With HSE06, we obtain for a substitutional sulfur dopant next to the vacancy in Si (charge +1, spin 1/2, about Cs symmetry, nucleus: Si with 3 Si at 2.36 to 2.48 Å, 3.66 Å from the atom with the most spin, mean of 2 alike) (remark: the isotropic part lacks core polarization) a ²⁹Si HFC Axx (principal value of smallest magnitude) of -34.6 MHz, a ²⁹Si A-tensor principal component of second-largest magnitude of -36.3 MHz and a ²⁹Si A-tensor eigenvalue of greatest magnitude of -42.6 MHz.